DFT results

crystal, symmetry, case, functional, remark, Bader charge of one Ge atom 2.6 Å from the defect center [e], mean Bader charge per atom for 2 Ge atoms lying 2.7 Å from the defect center [e], mean Bader charge per atom for 3 Ge atoms lying 3.0 Å from the defect center [e], mean Bader charge per atom for 2 Ge atoms lying 3.9 Å from the defect center [e], mean Bader charge per atom for 6 Ge atoms lying 4.1 Å from the defect center [e], Bader charge of one Ge atom 4.9 Å from the defect center [e]
diamond-cubic Ge, Fd-3m, "P on Ge's site next to a vacancy of Ge, at the measured lattice, charge -1", r2SCAN, the ground state's spin is unsure, 0.04, 0.08, 0.16, 0.01, -0.02, -0.03